Simulation summary

Formula & Space group & Theory & Result & observed \\
\hline
NaCuZrTe3 & Pnma & r2SCAN+rVV10 shifted to the HSE06 gap & computed E$_{onset}$ − E$_g$ 0.22 eV; direct optical absorption onset E$_{onset}$ at 10 μm⁻¹ 1.28 eV; absorption coefficient at 589 nm from direct transitions 22 per μm; η$_{max}$ of an ideal 0.5 μm thick solar cell (direct transitions only) 13.8 % & - \\
Y$_8$Pt$_3$AsTe$_4$ & R$\bar{3}$m & r2SCAN+rVV10 & wavelength of the dip in reflectivity 690 nm; reflectance at the dip minimum 17 % & - \\
Y2Ag3Cd3 & R3m & DFT-r2SCAN & wavelength of the dip in reflectivity 520 nm; reflectance at the dip minimum 39 % & - \\
Sc$_5$Au$_2$Sb & I4/mcm & DFT-r2SCAN & average Bader charge of Sc 1.43 e; average Bader charge of Au -2.38 e; average Bader charge of Sb -2.15 e & - \\
CaAg$_2$ & Fd$\bar{3}$m & DFT-r2SCAN & Ag 4d orbital occupancy per atom 9.9; centroid of the occupied Ag 4d PDOS (E$_F$ = 0) -4.94 eV & - \\
CrNpSe$_4$ & P2/m & r2SCAN+rVV10 shifted to the HSE06 gap & refractive index n (λ → ∞) 3.40; high-frequency dielectric constant ε$_∞$ 11.6; real refractive index (589 nm) 3.63; double refraction at long wavelengths 0.777; 589 nm birefringence 0.956; direct optical absorption onset E$_{onset}$ at 1 μm⁻¹ 1.21 eV & - \\
EuPd2Al3 & P6/mmm & DFT-r2SCAN & shear modulus μ 50.4 GPa; elastic modulus (E) 130 GPa; Poisson's ratio (μ) 0.29; mass per unit volume 6.75 g cm⁻³; bulk modulus 104 GPa; universal anisotropy index A^U 0.07 & - \\
CrWF$_6$ & R$\bar{3}$ & r2SCAN+U & electron DOS mass m$_{de}$ 7.0 mₑ; N$_c$ at room temperature 4.6e+20 cm⁻³; energy separation to the next conduction band of the same spin 0.00 eV; energy separation to the opposite-spin conduction band minimum 0.90 eV; effective mass (holes) 7.5 mₑ; density-of-states mass m$_d$* for holes 6.3 mₑ & - \\
C$_2$H$_3$K$_2$O$_5$P & P2$_1$/c & r2SCAN+rVV10 & energy offset between the first and second valence bands 0.00 eV & - \\
PuP$_4$O$_{12}$ & C2/m & r2SCAN+U & Pu-site μ$_{spin}$ magnitude (incl. SOC) 3.45 μB; total spin magnetic moment with spin-orbit coupling 3.84 μB per formula unit & - \\
LaYPdPt & Amm2 & DFT-r2SCAN & electronic density of states at the Fermi level N(E$_F$) 0.63 per eV per atom & - \\
K$_2$UPu$_2$S$_6$ & C2/m & r2SCAN+rVV10 & electric field gradient (EFG) V$_{zz}$ at potassium nuclei -1.39 ×10²¹ V/m²; EFG asymmetry parameter η at the K site 0.05; magnitude of the K quadrupole coupling constant 2.03 MHz; highest nuclear quadrupole resonance frequency of potassium 1.02 MHz & - \\
BaRhZn$_2$Ga & P4/mmm & DFT-r2SCAN & intensity reflection coefficient at 450 nm 49 %; intensity reflection coefficient at 550 nm 43 %; intensity reflection coefficient at 633 nm 41 %; intensity reflection coefficient at 650 nm 41 % & - \\
Sr$_3$ZnIn$_3$ & C2/m & DFT-r2SCAN & plasma energy 2.74 eV; root-mean-square Fermi velocity 3.52 ×10⁵ m/s; ρ$_{0λ}$ product 25.8 ×10⁻¹⁶ Ω m²; minimum plasma frequency 1.75 eV; largest intraband plasma frequency 3.93 eV; resistivity scaling figure of merit ρλ for the best axis 13.4 ×10⁻¹⁶ Ω m² & - \\
Au$_2$Sb & C2/m & DFT-r2SCAN & ε$_2$^inter(0.5 eV) 81; ε$_2$^inter(0.75 eV) 83; ε$_2$^inter(1 eV) 66; ε$_2$^inter(1.25 eV) 41; ε$_2$^inter(1.5 eV) 30; ε$_2$^inter(2 eV) 21 & - \\
Ba$_2$AlSb$_2$ & Ibam & r2SCAN+rVV10 & Ba 5p orbital occupancy per atom 6.0; centroid of the occupied Ba 5p PDOS (E$_F$ = 0) -14.57 eV; Al 3p orbital occupancy per atom 2.0; Sb 5s orbital occupancy per atom 1.6; centroid of the occupied Sb 5s PDOS (E$_F$ = 0) -9.67 eV; Sb 5p orbital occupancy per atom 4.4 & - \\
C$_5$H$_5$BF$_4$KNO & Pbcm & r2SCAN+rVV10 & energy offset between the first and second valence bands 0.00 eV & - \\
CrRh$_9$Pt$_2$ & P4/mmm & DFT-r2SCAN & plasma energy 6.68 eV; root-mean-square Fermi velocity 4.37 ×10⁵ m/s; ρ$_{0λ}$ product 5.33 ×10⁻¹⁶ Ω m²; minimum plasma frequency 5.99 eV; largest intraband plasma frequency 7.00 eV; resistivity scaling figure of merit ρλ for the best axis 4.88 ×10⁻¹⁶ Ω m² & - \\
Sc8MnAl2 & Immm & DFT-r2SCAN & mass per unit volume 3.25 g cm⁻³ & - \\
Cs$_2$KNiF$_6$ & I4/mmm & r2SCAN+U & spin splitting between the valence band edges 0.81 eV; absolute difference between majority- and minority-spin CBM energies 1.43 eV & - \\
Na$_2$LiNpS$_4$ & P2/m & DFT-r2SCAN & nearest-neighbour Np–S distance 2.50 Å; nearest-neighbour Li–S distance 2.61 Å; nearest-neighbour Na–S distance 2.81 Å & - \\
DyS$_2$ & P4/nmm & DFT-r2SCAN & Dy 5d partial density of states at the Fermi level per eV per Dy atom 0.025; S 3p partial density of states at the Fermi level per eV per S atom 0.17 & - \\
BaPd$_3$In & Imma & DFT-r2SCAN & intensity reflection coefficient at 450 nm 56 %; intensity reflection coefficient at 550 nm 54 %; intensity reflection coefficient at 633 nm 53 %; intensity reflection coefficient at 650 nm 53 % & - \\
TiNb$_2$Ir$_9$ & P4/mmm & DFT-r2SCAN & ε$_2$^inter(3 eV) 40; ε$_2$^inter(5 eV) 12 & - \\
Ti2MnFePt2Ga2 & P-4m2 & DFT-r2SCAN & Ti 3d orbital occupancy per atom 2.9; centroid of the occupied Ti 3d PDOS (E$_F$ = 0) -2.54 eV; Mn 3d orbital occupancy per atom 5.7; centroid of the occupied Mn 3d PDOS (E$_F$ = 0) -3.04 eV; Fe 3d orbital occupancy per atom 6.9; centroid of the occupied Fe 3d PDOS (E$_F$ = 0) -2.03 eV & - \\
BaPb$_3$Cl$_8$ & I4/mmm & DFT-HSE06 & computed band gap E$_g$ 4.29 eV & - \\
hexagonal Y$_2$Fe$_{17}$ & - & DFT-r2SCAN & net spin moment 2.26 Bohr magnetons per atom & saturation moment per atom 1.85 μB (Th2Ni17 type, 4.2 K) \\
K$_2$NaGaP$_2$ & Ibam & DFT-HSE06 & computed band gap E$_g$ 2.26 eV & - \\
ordered Sc$_3$Ga$_{0.5}$Al$_{0.5}$ & P4/mmm & DFT-r2SCAN & magnitude of the Al quadrupole coupling constant 0.325 MHz; highest nuclear quadrupole resonance frequency of aluminum 0.097 MHz & - \\
NaPbBi & Cmc2$_1$ & r2SCAN+rVV10 & mean imaginary part of the interband dielectric function from 800 to 2500 nm 13 & - \\
C$_{16}$H$_{11}$N$_5$S$_2$ & P$\bar{1}$ & r2SCAN+rVV10 & C 2p orbital occupancy per atom 2.7; occupied C 2p band center relative to the valence band maximum -5.18 eV; H 1s orbital occupancy per atom 0.7; occupied H 1s band center relative to the valence band maximum -6.27 eV; N 2p orbital occupancy per atom 3.5; occupied N 2p band center relative to the valence band maximum -4.51 eV & - \\
HfZr$_5$ & P6/mmm & DFT-r2SCAN & wavelength of the dip in reflectivity 630 nm; reflectance at the dip minimum 55 % & - \\